Calculated properties

In2NiO6Sn (space group P-6m2) ((0001)-plane biaxial strain: +1.2%) was studied in GGA-PBEsol, where its mean atomic volume equals 12.5 A^3/atom.
Ir2PtNiSi4 (space group Amm2) was studied in GGA-PBEsol, where its formation energy per atom equals -0.62 eV per atom.